Simulation summary

With LDA (VWN), we obtain for CsCl-type YZn an electronic density of states near the Fermi level (within about 0.2 eV) of 1.168 states/eV per atom and a ⟨v_F⟩ of 2.835 10⁵ m/s.